DFT results

Formula  Symmetry  Case  Functional  Remark  Result
rutile GeO2  P42/mnm  Rh substituting for Ge, 1 in 8  r²SCAN  -  energy of substitution 3.1 eV
Ti2Zr3Mg  P4/mmm, #123  manganese atom occupying a magnesium lattice site, 1-in-4 replacement  EV93  -  density of electronic states g(E) within roughly 0.4 eV on either side of the Fermi level 1.222 states/eV per atom; spin polarisation of the electronic states near the Fermi level -3.17 %; net spin magnetic moment per cell 3.817 μ_B; maximum site-projected spin moment 3.895 μ_B
Pt2CoRh6  -  (100) slab, roughly 11 angstroms thick, using the ordered phase's crystallographic axes  GGA-PBEsol  -  vacuum work function 4.9 eV
Bi2SnHg (110)  Fm-3m, #225  10.8 Å thick  HISS+SOC  -  vacuum work function 4.2 eV
wurtzite GaAs  P63mc, #186  rhodium atom occupying a gallium lattice site, 1-in-24 replacement  r²SCAN  -  energy of substitution 1.9 eV
BaWO4  C2/c  Co substituting for W, 1 in 4  GGA-PBEsol  -  net spin magnetic moment per cell 1 μ_B; maximum site-projected spin moment 0.500 μ_B
Ni5SiSe2  I4/mmm, #139  free-standing 2D crystal, 2 ML  LDA  -  vacuum work function 4.8 eV
Hg3Cd3SeTe5  P1, #1  neutral vacancy on the cadmium sublattice (site 3 of 3), vs. pure elements, 24 atoms/cell  GGA-PBEsol  -  formation energy 2.2 eV
Cu6Y2Ca (10-10)  P6/mmm, #191  12.5 Å thick  SG4  -  vacuum work function 3.6 eV
Bi3In4  R-3, #148  neutral vacancy on the indium sublattice (site 2 of 3), supercell size: 28 atoms, chemical potential limit: In-rich  r2SCAN+SOC  doubtful: it includes the strain energy of another functional's geometry  formation energy 0.2 eV
LiCl  -  (110) slab, around 12 angstroms thick, outermost lithium swapped out for sodium  LDA  -  calculated E_g (direct) 3.372 eV
In3Ag6Au5  P3m1, #156  tin atom occupying an indium lattice site (site 3 of 3), 16.7% Sn-doped  r²SCAN  -  density of electronic states g(E) within roughly 0.4 eV on either side of the Fermi level 0.284 states/eV per atom
Ga2CuS3Br  P1, #1  -  r²SCAN  -  average electron effective mass 0.26 mₑ
Sn2Pd4Ca  I4/mcm, #140  cadmium atom occupying a palladium lattice site, 1-in-16 replacement  r2SCAN+D3(BJ)-ATM  doubtful: it includes the strain energy of another functional's geometry  energy of substitution 0.9 eV
Ag2PdCa3  P4/mmm, #123  nickel atom occupying a palladium lattice site, 1-in-4 replacement  HSE  -  energy of substitution 1.8 eV
ZrY2CaP4  P2/m, #10  neutral zirconium-on-calcium antisite defect, 32-site supercell  LDA  -  density of electronic states g(E) within roughly 0.4 eV on either side of the Fermi level 0.195 states/eV per atom
ordered Hf0.5Zr0.5B2  P6/mmm, #191  -  r²SCAN  -  a-axis length 3.151 Å; c-axis length 7.035 Å; mass per unit volume 8.591 g/cm3; average distance from each atom to its closest neighbor 2.056 Å; minimum interatomic distance 1.819 Å
OsRuP4  P2/m  -  r²SCAN  -  atomic volume 15 Å³/atom
ordered CdS0.5Se0.5  P-1, #2  -  GGA-PBEsol  -  a-axis length 3.902 Å; cell parameter along the b axis 7.792 Å; c-axis length 8.738 Å
Ni2ZrSi2 (100)  P4/nmm, #129  7.6 Å thick  PET-OMat-S (machine-learned potential)  -  surface energy γ 1.9 J/m²
CrMgF6 (11-20)  P312, #149  4.8 Å thick  r²SCAN  -  surface energy γ 0.4 J/m²
Mo2W2STe7  Cm, #8  -  r2SCAN+rVV10  -  atomic volume 25 Å³/atom
Ba5Al5Sn  P-6m2  Hg substituting for Al (4-fold site), 1 in 20  r²SCAN  -  density of electronic states g(E) within roughly 0.4 eV on either side of the Fermi level 0.358 states/eV per atom
Au3LiNa2  P63/mmc, #194  silver atom occupying a sodium lattice site, 1-in-12 replacement  optB88-vdW  -  density of electronic states g(E) within roughly 0.4 eV on either side of the Fermi level 0.246 states/eV per atom